First-principles data

compound; space group; theory; result
Li2HgMnCl6; R3; r²SCAN+U; magnetic moment 0.00 μB per atom
ScNbCo2Sb2; Pmn21; r²SCAN; "shear modulus 85.0 GPa; Young's modulus 213 GPa; Poisson ratio 0.25; density 7.75 g/cm³; hydrostatic bulk modulus 142 GPa; universal anisotropy index 0.12"